Computed values

## C9H7FO2S (P-1)
r2SCAN+rVV10 shifted to the HSE06 gap results
direct-transition absorption onset at α = 1 × 10⁴ cm⁻¹: 5.20 eV
theoretical absorption onset relative to the band gap: 0.09 eV
direct-transition absorption onset at α = 10 × 10⁴ cm⁻¹: 5.23 eV
direct absorption coefficient at 589 nm: 0.00 per μm
ideal solar cell efficiency for a 0.5 μm thick absorber with direct absorption only: 0.0 %

## Cu3F7Zn (R3m)
r2SCAN+U results
magnetic moment per atom: 0.18 μ_B/atom

## KPbPuCl6 (P42nm)
r2SCAN+U results
energy above the hull (EAH): 48 meV/atom
calculated density: 3.83 g/cm^3

## AgIrZn2 (P4/mmm)
r²SCAN results
E_form: -0.17 eV per atom